Simulation summary

single Zn adatom on 4H-SiC(0001), with one H on each top Si atom
functional: r2SCAN+rVV10
d_min(adatom–H) at the lowest-energy adsorption site: 3.17 angstrom
adsorption height at the most stable site, measured from the clean surface's topmost atom: 2.63 angstrom
Bader charge at the most stable site: 0.02 e
size of the adatom's Hirshfeld spin moment at its lowest-energy binding site: 0.00 μB